First-principles data

Crystal	Method	Remark	Result
a single Co adatom on Cu(111) with W in a quarter of its top layer	DFT (PBEsol)	not checked against measurements; the adatom is metastable, as it's lower once it enters or rearranges the surface; it may sink or react before it hops; functionals disagree on its spin; the added element's arrangement is assumed	adatom migration barrier for hopping in the most favourable direction 0.318 eV; Ea (exchange mechanism, adatom with surface atom) 0.614 eV
one Mn adatom on the W(110) surface biaxially compressed by 1.5%	RPBE	not checked against measurements	adatom migration barrier for hopping in the most favourable direction 0.339 eV